Computed values

Calculations on MnCrAl2B2 [C2/m] with r2SCAN (remark: doubtful: it includes the strain energy of another functional's geometry) yield an energy relative to the composition-weighted average of MnAlB and CrAlB in their Cmmm forms of 1.241 meV/atom.
Calculations on a neutral Po interstitial in LaPo [Fm-3m] (Po-rich case, periodic cell with 32 atoms) with rev-vdW-DF2 (remark: doubtful: it includes the strain energy of another functional's geometry) yield an E_form of 1.81 eV.
With BEEF-vdW, we obtain for TiMo3 [Immm] (remark: doubtful: it includes the strain energy of another functional's geometry) an E_form of -0.13 eV atom⁻¹.
Calculations on BaBi2As [C2/m] with HSE06 (remark: doubtful: it includes the strain energy of another functional's geometry) yield an E_form of -0.55 eV atom⁻¹.